We ran r2SCAN on tetragonal Y3Cu2Ga [P4/mmm, #123] and found that its unscreened plasma energy of the conduction electrons is 3.77 eV, its lowest principal unscreened plasma frequency is 3.37 eV, its energy of the lowest plasmon mode is 12.71 eV, its quasi-static Q_LSPR (−ε1/ε2) at 633 nm is 0.08, its solar absorptance of an opaque sample is 45 % and its daylight transmission at 10 nm thickness is 31 %.